1. GdZnSi in P-6m2: r2SCAN+rVV10 specific surface energy of the easiest face in its most favourable termination 1.43 J/m², work function Φ for the most stable facet and termination 3.88 eV